Relaxed structures from a DFT study of La on Hf's site near the interface of monoclinic HfO2(001) on amorphous SiO2

They can include metastable forms and reference structures, such as a clean host or a free molecule. Learned potentials proposed many of the starting structures, and made any amorphous part.

A periodic cell (Hf49LaO178Si39, charge -1), relaxed in r2SCAN:
267
Lattice="11.4649 0 0 0.1224 11.5557 0 0 0 26.6217" pbc="T T T"
O 0.494 4.059 0.015
O 2.982 8.591 0.023
O 10.406 1.844 0.075
O 1.071 6.699 0.088
O 7.921 8.97 0.136
O 5.944 4.018 0.257
O 2.717 2.262 0.503
O 9.557 5.314 0.564
O 6.401 6.546 0.65
O 0.61 9.42 0.619
O 7.334 0.217 0.699
Hf 5.562 11.321 0.68
Hf 10.213 9.045 0.94
La 4.111 6.752 1.139
Hf 0.705 2.227 1.204
Hf 7.514 4.689 1.158
Hf 9.016 0.843 1.396
Hf 4.604 3.071 1.4
Hf 2.285 10.03 1.437
Hf 0.168 5.617 1.563
O 3.467 4.717 1.748
Hf 7.082 8.013 1.73
O 5.711 9.494 1.71
O 1.189 0.35 1.791
O 8.179 2.775 1.759
O 10.662 7.343 2.035
O 5.464 1.445 2.382
O 10.08 10.752 2.405
O 0.897 3.749 2.529
O 3.192 8.458 2.601
O 10.754 1.772 2.722
O 7.851 6.142 2.696
O 3.951 10.989 2.675
O 6.198 4.118 2.785
O 8.704 8.667 2.79
O 1.661 6.264 2.858
O 8.116 0.616 3.31
O 3.511 2.798 3.298
O 10.412 5.136 3.291
O 5.698 7.453 3.252
O 1.205 9.76 3.302
Hf 0.205 0.011 3.628
Hf 7.124 2.368 3.615
Hf 2.591 4.585 3.696
Hf 4.795 9.332 3.661
Hf 9.54 6.936 3.759
Hf 3.985 1.006 4.026
Hf 10.849 3.353 4.139
Hf 1.758 7.949 4.121
Hf 8.688 10.339 4.079
Hf 6.338 5.687 4.203
O 1.94 0.755 4.425
O 6.652 9.983 4.371
O 8.836 3.085 4.492
O 4.301 5.393 4.458
O 11.252 7.562 4.615
O 5.872 1.319 5.027
O 1.296 3.617 5.11
O 3.652 8.238 5.141
O 10.545 10.551 5.058
O 8.239 5.929 5.225
O 11.138 1.461 5.33
O 4.369 10.703 5.31
O 6.583 3.801 5.366
O 2.053 6.069 5.444
O 8.958 8.386 5.412
O 3.596 2.011 5.938
O 1.372 8.972 5.944
O 8.269 11.286 5.921
O 10.497 4.359 5.995
O 5.947 6.67 6.01
Hf 6.276 10.954 6.246
Hf 1.591 1.722 6.269
Hf 8.483 4.056 6.346
Hf 3.919 6.354 6.353
Hf 10.857 8.618 6.356
Hf 9.905 0.408 6.696
Hf 5.319 2.734 6.694
Hf 3.114 9.645 6.726
Hf 0.773 5.053 6.787
Hf 7.718 7.346 6.806
O 2.139 11.433 7.047
O 8.961 2.217 7.119
O 4.377 4.535 7.13
O 6.72 9.133 7.094
O 11.312 6.847 7.257
O 6.214 1.03 7.643
O 1.659 3.346 7.717
O 10.882 10.277 7.657
O 8.581 5.641 7.822
O 4.004 7.953 7.761
O 0.099 1.285 7.945
O 4.781 10.52 7.913
O 7.016 3.621 7.988
O 2.451 5.913 8.055
O 9.354 8.187 8.058
O 8.825 0.074 8.521
O 4.3 2.432 8.545
O 2.015 9.293 8.516
O 11.163 4.702 8.649
O 6.651 7.025 8.683
Hf 7.913 1.865 8.887
Hf 5.667 8.809 8.921
Hf 1.094 11.105 8.867
Hf 3.329 4.202 8.964
Hf 10.238 6.505 9.079
Hf 4.714 0.591 9.265
Hf 0.171 2.883 9.364
Hf 7.106 5.198 9.436
Hf 2.5 7.549 9.444
Hf 9.386 9.832 9.354
O 2.715 0.247 9.663
O 7.397 9.521 9.727
O 9.639 2.437 9.864
O 5.097 4.887 9.863
O 0.538 7.097 9.934
O 6.597 0.827 10.245
O 11.265 10.114 10.21
O 2.031 3.164 10.303
O 8.963 5.386 10.443
O 4.429 7.728 10.393
O 0.464 0.979 10.54
O 7.335 3.286 10.531
O 5.139 10.225 10.503
O 2.832 5.589 10.647
O 9.695 7.91 10.744
O 4.326 1.608 11.068
O 2.113 8.839 11.116
O 8.972 10.946 11.143
O 11.261 3.851 11.272
Hf 2.322 1.198 11.514
O 6.712 6.11 11.526
Hf 9.223 3.616 11.589
Hf 4.709 5.915 11.627
Hf 7.064 10.44 11.596
Hf 0.124 8.246 11.711
Hf 6.136 2.183 11.781
Hf 10.759 11.522 11.827
Hf 3.857 9.457 11.891
Hf 1.56 4.578 12.031
Hf 8.426 7.009 12.355
O 7.537 8.741 12.371
O 3.041 11.14 12.359
O 5.011 3.84 12.495
O 1.469 6.877 12.582
O 11.016 9.83 12.722
O 9.645 1.638 12.8
O 2.54 2.876 12.839
O 7.21 0.654 12.878
O 7.611 3.06 13.045
O 4.011 7.718 13.016
O 0.709 0.663 13.137
O 9.368 4.908 13.11
O 5.467 10.482 13.09
O 10.492 7.056 13.177
O 3.296 5.391 13.287
Si 3.997 3.076 13.535
O 4.781 1.574 13.605
Si 8.251 1.692 13.64
Si 2.721 6.883 13.599
O 0.497 4.774 13.673
Si 10.602 5.57 13.943
Si 5.035 0.027 14.235
O 8.083 6.91 14.347
O 1.609 9.832 14.272
Si 0.846 11.301 14.456
O 10.796 11.053 15.039
O 3.852 3.469 15.054
O 2.297 7.409 15.081
O 3.937 11.015 15.092
O 8.202 1.67 15.268
O 6.139 0.233 15.389
O 10.417 5.388 15.55
Si 1.603 8.806 15.539
O 8.954 9.133 15.499
O 1.535 0.426 15.71
Si 8.23 7.679 15.733
O 11.513 8.664 15.946
Si 10.338 9.8 15.97
Si 6.885 1.385 16.222
Si 2.906 11.128 16.313
O 5.994 2.745 16.41
O 6.767 7.881 16.374
Si 4.595 3.583 16.466
O 4.752 5.172 16.709
O 2.427 9.609 16.7
O 9.038 6.938 16.965
Si 10.255 5.883 17.075
O 3.547 2.991 17.534
O 10.187 10.37 17.459
O 3.428 0.336 17.574
O 0.156 6.597 17.573
O 4.575 7.716 17.63
O 7.192 0.794 17.697
Si 6.09 8.319 17.754
Si 4.199 6.151 17.882
O 6.316 9.907 17.871
O 2.622 5.997 18.107
O 10.006 4.726 18.232
Si 3.095 1.706 18.385
O 1.518 1.724 18.705
Si 7.027 11.094 18.711
Si 1.211 6.389 18.77
Si 10.058 10.609 19.036
O 6.677 7.67 19.135
O 4.995 5.635 19.19
O 10.747 0.391 19.427
O 8.466 10.708 19.369
O 1.367 7.741 19.621
O 3.997 1.752 19.71
Si 10.706 4.409 19.694
O 0.653 5.21 19.727
Si 0.387 1.487 19.847
O 10.756 9.387 19.84
O 5.948 11.396 19.873
O 11.019 2.856 19.974
Si 6.154 6.407 20
O 7.382 5.414 20.283
O 1.81 10.164 20.429
Si 0.726 8.947 20.461
Si 4.827 0.793 20.705
O 9.789 4.874 20.948
O 1.177 1.024 21.207
O 5.449 6.82 21.412
O 5.844 1.693 21.567
Si 8.306 5.013 21.552
Si 2.19 11.255 21.585
O 3.797 11.553 21.554
O 5.24 4.198 21.914
O 0.501 8.524 22.007
O 7.743 3.592 22.167
Si 6.235 3.012 22.393
Si 5.005 5.696 22.489
O 8.205 6.215 22.65
O 3.472 5.749 22.938
O 1.727 10.603 23.011
Si 0.785 9.303 23.402
O 5.902 5.878 23.823
O 5.973 2.582 23.936
Si 7.34 6.586 23.998
O 10.862 9.754 24.063
O 10.114 0.657 24.271
O 1.591 4.658 24.256
O 7.09 8.137 24.322
O 11.132 2.977 24.387
Si 3.086 5.179 24.408
O 1.498 8.279 24.417
O 8.304 10.359 24.444
O 3.415 1.548 24.545
O 10.655 5.513 24.764
Si 9.818 10.732 24.807
Si 4.714 2.503 24.933
O 4.04 3.999 24.967
Si 0.241 4.34 25.046
Si 11.014 1.601 25.186
O 8.116 5.881 25.226
Si 7.274 9.435 25.312
O 3.182 6.46 25.399
O 1.053 1.078 25.648
O 5.916 10.231 25.647
Si 9.613 6.194 25.8
Si 2.011 7.627 25.792
Si 2.691 1.089 25.938
O 9.983 7.721 26.017
O 5.088 1.741 26.335
O 9.934 10.813 26.417
O 3.358 11.282 26.614

A periodic cell (Hf49LaO178Si39, charge +1), relaxed in HSE06:
267
Lattice="11.4649 0 0 0.1224 11.5557 0 0 0 26.6217" pbc="T T T"
O 0.555 4.11 0.033
O 10.532 1.818 0.068
O 5.828 3.956 0.087
O 2.872 8.818 0.076
O 1.194 6.768 0.197
O 7.927 8.854 0.164
O 3.561 11.391 0.163
O 2.809 2.309 0.532
O 0.558 9.302 0.49
O 9.495 5.28 0.567
O 6.329 6.274 0.717
O 7.306 0.17 0.751
La 3.901 6.808 0.876
Hf 5.586 11.094 0.876
Hf 10.021 9.001 0.958
Hf 0.742 2.247 1.234
Hf 7.597 4.638 1.189
Hf 9.031 0.799 1.375
Hf 4.492 3.116 1.624
Hf 0.174 5.632 1.588
Hf 2.343 10.093 1.604
O 8.152 2.727 1.689
Hf 7.026 7.795 1.746
O 5.686 9.301 1.748
O 1.216 0.351 1.8
O 3.495 4.787 1.874
O 10.618 7.342 2.026
O 5.377 1.38 2.354
O 10.057 10.69 2.388
O 0.894 3.747 2.554
O 10.758 1.746 2.702
O 6.18 4.021 2.744
O 7.872 6.016 2.694
O 3.17 8.428 2.656
O 3.996 10.88 2.715
O 8.627 8.595 2.759
O 1.602 6.249 2.912
O 8.136 0.583 3.289
O 10.409 5.123 3.283
O 5.766 7.384 3.346
O 1.147 9.737 3.265
O 3.45 2.763 3.351
Hf 7.125 2.297 3.641
Hf 0.16 0.007 3.66
Hf 2.55 4.62 3.78
Hf 9.532 6.905 3.791
Hf 4.805 9.2 3.755
Hf 3.961 0.941 4.089
Hf 8.658 10.284 4.098
Hf 10.833 3.338 4.163
Hf 1.736 7.929 4.165
Hf 6.305 5.599 4.259
O 1.923 0.685 4.435
O 6.633 9.966 4.366
O 8.817 3.064 4.461
O 4.298 5.309 4.534
O 11.231 7.542 4.62
O 5.856 1.284 5.007
O 10.521 10.54 5.048
O 1.274 3.594 5.135
O 8.216 5.907 5.221
O 3.638 8.185 5.188
O 11.132 1.437 5.318
O 4.366 10.652 5.329
O 6.584 3.74 5.361
O 8.949 8.365 5.396
O 2.048 6.043 5.455
O 3.585 1.953 5.941
O 1.353 8.966 5.935
O 8.251 11.25 5.905
O 10.476 4.335 5.984
O 5.935 6.597 6.04
Hf 1.571 1.691 6.302
Hf 6.266 10.916 6.284
Hf 8.47 4.028 6.371
Hf 3.908 6.312 6.414
Hf 10.841 8.593 6.382
Hf 9.882 0.384 6.72
Hf 5.3 2.704 6.731
Hf 0.752 5.024 6.83
Hf 7.7 7.316 6.831
Hf 3.093 9.617 6.781
O 8.94 2.188 7.109
O 6.694 9.093 7.087
O 2.132 11.408 7.065
O 4.366 4.49 7.159
O 11.305 6.826 7.262
O 6.19 0.994 7.64
O 1.638 3.306 7.727
O 10.861 10.25 7.657
O 8.56 5.607 7.815
O 3.982 7.92 7.791
O 0.082 1.251 7.937
O 4.771 10.48 7.929
O 7.002 3.583 7.984
O 9.341 8.157 8.048
O 2.441 5.869 8.063
O 8.808 0.047 8.511
O 4.282 2.396 8.546
O 1.988 9.262 8.523
O 11.148 4.676 8.64
O 6.65 7.004 8.684
Hf 7.897 1.837 8.906
Hf 1.076 11.081 8.891
Hf 3.321 4.168 9.001
Hf 5.653 8.776 8.955
Hf 10.222 6.482 9.1
Hf 4.688 0.558 9.296
Hf 0.151 2.856 9.389
Hf 9.366 9.8 9.379
Hf 7.087 5.173 9.463
Hf 2.483 7.518 9.486
O 2.694 0.224 9.673
O 7.377 9.516 9.722
O 9.621 2.415 9.855
O 5.082 4.86 9.874
O 0.522 7.06 9.952
O 6.576 0.819 10.25
O 11.248 10.107 10.213
O 2.013 3.151 10.313
O 8.953 5.364 10.428
O 4.422 7.712 10.403
O 0.451 0.963 10.542
O 7.33 3.263 10.528
O 5.128 10.203 10.52
O 2.829 5.575 10.657
O 9.687 7.9 10.727
O 4.306 1.597 11.065
O 2.109 8.804 11.122
O 8.959 10.926 11.139
O 11.245 3.827 11.262
Hf 2.308 1.183 11.535
O 6.702 6.079 11.511
Hf 9.211 3.592 11.598
Hf 7.052 10.432 11.612
Hf 4.697 5.894 11.653
Hf 0.111 8.223 11.731
Hf 6.115 2.175 11.798
Hf 10.745 11.505 11.843
Hf 3.852 9.44 11.919
Hf 1.541 4.567 12.052
O 3.025 11.117 12.347
Hf 8.402 6.994 12.373
O 7.502 8.72 12.351
O 4.995 3.835 12.499
O 1.457 6.853 12.602
O 11.005 9.812 12.721
O 9.624 1.628 12.795
O 2.529 2.866 12.844
O 7.197 0.651 12.88
O 7.601 3.048 13.032
O 4.007 7.67 13.005
O 0.697 0.64 13.133
O 9.337 4.907 13.093
O 5.459 10.489 13.098
O 10.472 7.034 13.157
O 3.273 5.363 13.295
Si 3.981 3.079 13.548
O 4.77 1.578 13.59
Si 8.238 1.688 13.649
Si 2.713 6.86 13.614
O 0.453 4.748 13.66
Si 10.569 5.555 13.94
Si 5.039 0.041 14.245
O 8.071 6.904 14.344
O 1.612 9.827 14.27
Si 0.843 11.289 14.464
O 3.847 3.466 15.063
O 2.314 7.416 15.081
O 3.939 11.03 15.09
O 10.804 11.038 15.057
O 8.194 1.694 15.269
O 6.135 0.281 15.392
O 10.394 5.38 15.537
Si 1.622 8.812 15.547
O 8.995 9.105 15.473
O 1.536 0.433 15.693
Si 8.236 7.681 15.728
O 11.541 8.659 15.958
Si 10.356 9.778 15.986
Si 6.878 1.43 16.234
O 6.776 7.957 16.333
Si 2.905 11.144 16.307
O 5.992 2.789 16.412
Si 4.588 3.613 16.476
O 4.73 5.204 16.695
O 2.442 9.625 16.694
O 9.017 6.915 16.954
Si 10.242 5.868 17.066
O 3.543 3.021 17.543
O 10.178 10.309 17.483
O 3.404 0.37 17.56
O 0.148 6.574 17.554
O 4.584 7.77 17.574
O 7.181 0.849 17.709
Si 6.081 8.405 17.697
O 6.277 9.993 17.822
Si 4.212 6.213 17.857
O 2.64 6.073 18.111
O 10.004 4.705 18.21
Si 3.055 1.735 18.367
O 1.477 1.752 18.672
Si 7.004 11.138 18.703
Si 1.204 6.384 18.753
Si 10.03 10.606 19.047
O 6.699 7.789 19.072
O 5.047 5.728 19.151
O 10.724 0.395 19.391
O 8.437 10.73 19.356
O 1.279 7.718 19.643
O 3.926 1.752 19.708
Si 10.726 4.4 19.66
O 0.693 5.155 19.668
Si 0.357 1.489 19.816
Si 6.202 6.527 19.935
O 10.716 9.417 19.913
O 5.928 11.428 19.875
O 10.985 2.849 19.982
O 7.452 5.568 20.215
Si 0.686 8.931 20.493
O 1.796 10.123 20.454
Si 4.78 0.81 20.685
O 9.84 4.937 20.909
O 1.152 1.01 21.168
O 5.513 6.946 21.35
O 5.775 1.765 21.522
Si 8.35 5.095 21.465
O 3.644 0.013 21.564
Si 2.16 11.25 21.567
O 5.226 4.316 21.795
O 7.745 3.658 21.988
O 0.497 8.508 22.051
Si 6.233 3.125 22.221
Si 5.002 5.816 22.38
O 8.264 6.235 22.635
O 3.468 5.949 22.806
O 1.66 10.643 23.014
Si 0.709 9.354 23.407
O 5.915 5.923 23.721
O 6.054 2.759 23.805
Si 7.349 6.608 23.931
O 10.736 9.8 23.988
O 10.171 0.701 24.331
O 1.558 4.993 24.255
Si 3.091 5.442 24.302
O 7.139 8.161 24.3
O 11.416 2.955 24.396
O 8.239 10.447 24.541
O 3.894 4.049 24.631
O 1.324 8.438 24.587
O 3.807 1.469 24.786
Si 4.784 2.765 24.751
O 10.566 5.385 24.787
Si 9.781 10.785 24.811
Si 0.327 4.394 25.045
Si 11.171 1.596 25.183
O 8.067 5.916 25.217
Si 7.266 9.409 25.337
O 3.479 6.498 25.39
O 1.222 1.038 25.639
Si 9.57 6.146 25.78
O 5.898 10.127 25.767
Si 2.822 1.107 26.02
O 10.037 7.644 26.035
Si 1.433 8.238 26.18
O 5.473 2.606 26.307
O 9.917 10.793 26.436

A periodic cell (Hf49LaO178Si39, net moment 1 μB), relaxed in HSE06:
267
Lattice="11.4649 0 0 0.1224 11.5557 0 0 0 26.6217" pbc="T T T"
O 10.443 1.849 0.089
O 0.496 4.102 0.053
O 2.863 8.779 0.065
O 7.913 8.886 0.126
O 3.436 11.364 0.092
O 5.964 4.061 0.152
O 1.142 6.76 0.179
O 2.723 2.293 0.508
O 0.561 9.312 0.484
O 9.541 5.342 0.557
O 7.352 0.195 0.714
O 6.324 6.357 0.7
Hf 5.587 11.29 0.708
La 3.895 6.799 0.913
Hf 10.018 9.044 0.951
Hf 0.711 2.258 1.218
Hf 7.617 4.686 1.211
Hf 9.029 0.848 1.396
Hf 4.546 3.069 1.472
Hf 0.158 5.643 1.587
Hf 2.342 10.118 1.562
O 8.166 2.774 1.72
Hf 6.988 7.904 1.721
O 5.7 9.466 1.72
O 1.162 0.353 1.789
O 3.516 4.741 1.8
O 10.62 7.38 2.026
O 5.429 1.425 2.406
O 10.053 10.729 2.385
O 0.879 3.768 2.547
O 3.171 8.476 2.636
O 10.75 1.773 2.722
O 7.854 6.112 2.691
O 8.614 8.654 2.737
O 3.93 10.961 2.708
O 6.201 4.075 2.76
O 1.642 6.264 2.878
O 8.126 0.625 3.302
O 3.458 2.768 3.277
O 10.391 5.154 3.282
O 5.729 7.452 3.31
O 1.144 9.757 3.258
Hf 0.17 0.023 3.648
Hf 7.104 2.347 3.643
Hf 2.585 4.603 3.711
Hf 4.797 9.29 3.699
Hf 9.524 6.952 3.768
Hf 3.964 0.994 4.066
Hf 1.746 7.951 4.139
Hf 8.651 10.332 4.084
Hf 10.836 3.367 4.155
Hf 6.305 5.657 4.222
O 1.918 0.729 4.432
O 6.634 9.999 4.377
O 8.819 3.097 4.472
O 4.298 5.349 4.501
O 11.236 7.566 4.61
O 5.856 1.322 5.035
O 10.516 10.566 5.045
O 1.284 3.624 5.116
O 8.215 5.936 5.213
O 3.64 8.231 5.162
O 11.129 1.468 5.326
O 4.366 10.694 5.319
O 6.578 3.786 5.361
O 2.05 6.074 5.441
O 8.948 8.392 5.384
O 3.581 2.015 5.924
O 1.355 8.993 5.924
O 8.252 11.283 5.909
O 10.483 4.364 5.984
O 5.933 6.645 6.017
Hf 1.573 1.724 6.283
Hf 6.265 10.949 6.269
Hf 8.473 4.058 6.352
Hf 3.907 6.347 6.378
Hf 10.845 8.621 6.36
Hf 9.885 0.413 6.706
Hf 5.303 2.737 6.717
Hf 3.097 9.646 6.75
Hf 0.763 5.057 6.801
Hf 7.7 7.344 6.811
O 8.942 2.217 7.11
O 4.369 4.529 7.149
O 6.703 9.125 7.089
O 2.135 11.439 7.055
O 11.305 6.853 7.252
O 6.192 1.026 7.646
O 10.864 10.278 7.648
O 1.641 3.342 7.718
O 8.562 5.639 7.81
O 3.984 7.951 7.772
O 0.086 1.28 7.938
O 4.773 10.51 7.918
O 7.006 3.614 7.981
O 9.344 8.185 8.041
O 2.442 5.902 8.052
O 8.81 0.072 8.51
O 4.279 2.423 8.538
O 1.994 9.29 8.511
O 11.152 4.702 8.633
O 6.644 7.024 8.672
Hf 7.898 1.862 8.893
Hf 5.655 8.801 8.933
Hf 1.08 11.106 8.873
Hf 3.319 4.197 8.978
Hf 10.225 6.503 9.081
Hf 4.694 0.585 9.28
Hf 0.154 2.883 9.373
Hf 7.091 5.197 9.446
Hf 9.369 9.827 9.361
Hf 2.484 7.545 9.459
O 2.698 0.247 9.664
O 7.382 9.526 9.722
O 9.625 2.437 9.853
O 5.086 4.881 9.867
O 0.524 7.087 9.936
O 6.579 0.835 10.245
O 11.249 10.125 10.202
O 2.014 3.171 10.305
O 8.953 5.379 10.422
O 4.419 7.732 10.39
O 0.456 0.983 10.541
O 7.329 3.283 10.524
O 5.13 10.221 10.506
O 2.829 5.592 10.645
O 9.69 7.909 10.729
O 4.31 1.615 11.059
O 2.106 8.821 11.112
O 8.963 10.941 11.135
O 11.247 3.85 11.257
Hf 2.313 1.199 11.521
O 6.704 6.106 11.51
Hf 9.212 3.611 11.586
Hf 4.7 5.912 11.634
Hf 7.056 10.442 11.6
Hf 0.113 8.235 11.717
Hf 6.12 2.188 11.788
Hf 10.751 11.517 11.832
Hf 3.85 9.453 11.898
Hf 1.547 4.58 12.035
O 3.022 11.13 12.337
Hf 8.409 7.01 12.37
O 7.516 8.739 12.361
O 5.002 3.847 12.495
O 1.459 6.862 12.586
O 11.01 9.822 12.711
O 9.627 1.634 12.791
O 2.534 2.878 12.838
O 7.196 0.658 12.872
O 7.606 3.055 13.031
O 4.003 7.691 12.996
O 0.691 0.644 13.143
O 9.343 4.917 13.092
O 5.454 10.492 13.085
O 10.479 7.045 13.164
O 3.28 5.375 13.284
Si 3.987 3.089 13.539
O 4.777 1.586 13.584
Si 8.24 1.691 13.639
Si 2.715 6.87 13.599
O 0.465 4.761 13.654
Si 10.578 5.562 13.936
Si 5.031 0.044 14.229
O 8.077 6.909 14.349
O 1.605 9.824 14.269
Si 0.829 11.283 14.464
O 3.858 3.462 15.06
O 2.311 7.411 15.071
O 10.789 11.021 15.055
O 3.92 11.053 15.071
O 8.192 1.674 15.261
O 6.13 0.254 15.38
O 10.405 5.369 15.536
Si 1.621 8.805 15.541
O 8.979 9.094 15.523
O 1.514 0.413 15.711
Si 8.233 7.654 15.749
O 11.541 8.651 15.962
Si 10.353 9.768 15.998
Si 6.882 1.393 16.226
Si 2.901 11.137 16.303
O 5.999 2.754 16.415
O 6.773 7.873 16.378
Si 4.599 3.587 16.475
O 4.74 5.176 16.705
O 2.457 9.61 16.683
O 9.028 6.887 16.966
Si 10.253 5.842 17.07
O 3.558 2.991 17.542
O 10.205 10.317 17.491
O 3.418 0.344 17.56
O 0.153 6.556 17.562
O 4.586 7.715 17.634
O 7.188 0.788 17.691
Si 6.099 8.315 17.758
Si 4.202 6.155 17.885
O 6.334 9.899 17.871
O 2.628 6.015 18.118
O 10.014 4.68 18.216
Si 3.093 1.706 18.383
O 1.518 1.728 18.697
Si 7.032 11.09 18.711
Si 1.203 6.369 18.767
O 6.692 7.663 19.131
Si 10.062 10.596 19.059
O 5.01 5.629 19.178
O 10.758 0.379 19.413
O 8.47 10.719 19.372
O 1.315 7.716 19.629
O 3.987 1.728 19.709
Si 10.716 4.379 19.68
O 0.662 5.174 19.709
Si 0.393 1.473 19.837
O 10.744 9.396 19.908
O 5.946 11.384 19.866
O 11.019 2.832 19.983
Si 6.169 6.399 19.986
O 7.394 5.405 20.266
Si 0.717 8.922 20.492
O 1.816 10.122 20.451
Si 4.825 0.777 20.699
O 9.801 4.862 20.926
O 1.185 1 21.19
O 5.471 6.808 21.397
Si 8.322 5.001 21.524
O 5.847 1.68 21.551
Si 2.193 11.235 21.579
O 3.798 11.537 21.556
O 5.257 4.181 21.912
O 0.527 8.493 22.044
O 7.76 3.584 22.144
Si 6.256 2.995 22.369
Si 5.014 5.684 22.468
O 8.247 6.208 22.624
O 3.491 5.757 22.919
O 1.701 10.616 23.015
Si 0.727 9.344 23.403
O 5.945 5.863 23.782
O 6.033 2.532 23.915
Si 7.36 6.594 23.942
O 10.757 9.835 23.941
O 10.087 0.719 24.315
O 1.652 4.73 24.32
O 7.108 8.149 24.28
O 11.221 2.999 24.417
Si 3.167 5.238 24.431
O 8.251 10.413 24.483
O 3.524 1.454 24.609
O 1.311 8.421 24.585
O 10.678 5.509 24.783
Si 9.777 10.78 24.785
Si 4.769 2.501 24.904
O 4.054 3.932 24.854
Si 0.309 4.379 25.065
Si 11.051 1.625 25.195
O 8.133 5.941 25.208
Si 7.259 9.415 25.297
O 3.45 6.388 25.455
O 1.086 1.071 25.656
O 5.909 10.189 25.691
Si 9.625 6.207 25.773
Si 2.714 1.103 25.963
O 10.041 7.721 26.015
Si 1.417 8.227 26.18
O 5.208 1.909 26.386
O 9.932 10.79 26.403
